Calculated properties

H-terminated Si(100)-(2×1) (one H per dimer atom), band of the skeletal bend at CH bonded to two C and Hf (mixed with the bend of CH bonded to two C and Hf; the highest in wavenumber of 3 such; 2 modes per cell) at the reacting site after the step Si-H* + Hf(MeCp)2Me(OMe) → Si-Hf(MeCp)2(OMe)* + CH4, cell covering 1.2 square nanometres | r²SCAN+rVV10 (remark: the product may have lower forms) | lowest harmonic normal-mode frequency within the band: 863 cm⁻¹ | harmonic wavenumber of the highest mode in the band: 868 cm⁻¹